Calculations on Te2O3F2 (P-1) with r2SCAN+D4 yield an energy of formation of -1.55 eV per atom.

Calculations on orthorhombic Cr2B3 (#63) with r²SCAN yield a net moment of 0.00 μB per atom.

Calculations on hexagonal TiNbN2 (#194) with r²SCAN yield a density of 6.94 g/cm³, a cohesive energy of 6.77 eV/atom and a states at Fermi level of 0.599 per eV per atom.

Calculations on tetragonal La3Ni4P4O2 (#139) with GGA-PBEsol yield a bulk modulus of 114 GPa.

With r2SCAN+rVV10, we obtain for orthorhombic BiTiNbO6 (#33) an energy of formation of -2.69 eV per atom.

With r²SCAN, we obtain for tetragonal Mo2Si (#140) a shear modulus of 129 GPa and a Young's modulus of 333 GPa.

With r2SCAN+D4, we obtain for rhombohedral Ga2ZrI6 (#148) a volume of 38.6 Å³ per atom.

Calculations on hexagonal HfSe (#187) with RPA on RPBE's orbitals, for r2SCAN+rVV10's lowest face yield a surface energy by the RPA of 1.60 J/m².

With r2SCAN+rVV10, we obtain for hexagonal LiYGa4 (#187) (along: 0 0 1) an ideal tensile strength of 9.5 GPa and a tensile strain at the peak stress of 14 %.

With r2SCANh, we obtain for monoclinic La12BiSb3O28 (#12) a computed band gap with spin-orbit coupling of 3.52 eV, a density of 6.72 g/cm³ and an energy above competing phases of 2 meV/atom.

In experiments on NbSe2 (P63/mmc), the bulk modulus is 41 GPa. With r2SCAN+D4, we obtain for NbSe2 (P-6m2) a bulk modulus of 41 GPa.

With r2SCAN+rVV10, we obtain for the (010) facet of monoclinic Rb2InGe4As7 (#8) (remark: perhaps lowered by a distortion) a surface energy of 0.70 J/m².

With r²SCAN, we obtain for rhombohedral BiHgO3 (#167) a density of 10.25 g/cm³, a cohesive energy of 3.00 eV/atom and a states at Fermi level of 0.29 per eV per atom.

Calculations on Sc15IrMo8O48 (Fmm2) with HSE06 yield a computed band gap of 1.80 eV.

With r2SCAN+rVV10, we obtain for orthorhombic BaSrSb3 (#52) an energy of formation of -0.97 eV per atom.

With r2SCAN+rVV10, we obtain for rhombohedral GeAs2Te4 (#166) a bulk modulus of 40 GPa.

Calculations on rhombohedral ordered CdTe0.25S0.75 (#160) with the study of doping limits (r2SCAN+rVV10, against HSE06's band edges) yield a n-type doping limit below the conduction-band bottom of -0.53 eV, a p-type doping limit above the valence-band top of -0.72 eV and a lower doping limit of -0.72 eV.

With r2SCAN+rVV10, we obtain for rhombohedral ZnInAsTe (#160) an energy of formation of -0.44 eV per atom.

With r²SCAN, we obtain for triclinic Hg16Cd15PtO16Se16 (#1) a density of 8.08 g/cm³, an energy above competing phases of 162 meV/atom, a cohesive energy of 2.38 eV/atom and a states at Fermi level of 0.03 per eV per atom.

Calculations on rhombohedral Sb16Te3 (#166) with r2SCAN+D4 yield a net moment of 0.00 μB per atom.

With r2SCAN+rVV10, we obtain for triclinic (NO2)8Tc(AsF6)7F6 (#1) a density of 3.28 g/cm³, an energy above competing phases of -4 meV/atom and a cohesive energy of 3.62 eV/atom.

With r²SCAN, we obtain for Cs2Mg3SnP4 (Ibam) a volume of 28.4 Å³ per atom.

With r²SCAN, we obtain for trigonal Fe2Co3Si (#164) a shear modulus of 122 GPa and a Young's modulus of 308 GPa.

With r²SCAN, we obtain for CaYMg6 (Amm2) an energy of formation of -0.06 eV per atom.